Computed values

We ran DFT (r2SCAN) on VWN2 [P3m1, trigonal] and found that its electronic DOS in a window of about ±0.4 eV centered on the Fermi energy is 0.423 states/eV per atom. When a (100)-oriented LaIr2In2 surface [I4/mmm, tetragonal] (thickness t = 8.6 Å) is calculated with DFT (PBEsol), the work function is 4.05 eV. We ran DFT (PBEsol) on a (10-10)-oriented Rb2AuCl surface [R-3m, rhombohedral] (thickness t = 6.8 Å) and found that its surface energy per unit area is 0.28 J m-2. We ran PET-OMat-S (machine-learned potential) on TaV4Ni [Cmmm, orthorhombic] and found that its Debye temperature from elastic constants is 319.4 K.